Computed values

formula	symmetry	functional	result
Th2N2Te	#139	DFT-PBEsol	min. optical phonon freq. at Γ (imag. as negative) 68.00 1/cm; average electronic part of the relative permittivity 10.01; long-wavelength refractive index n∞ averaged over polarisation directions 3.163
ordered InTe0.5Se0.5	#160	PBE+D3(BJ)	min. optical phonon freq. at Γ (imag. as negative) 35.70 1/cm
TlNaPb2I6	#123	DFT-PBEsol	min. optical phonon freq. at Γ (imag. as negative) -77.03 1/cm
MoCoSi	#216	DFT-PBE	min. optical phonon freq. at Γ (imag. as negative) 260.8 1/cm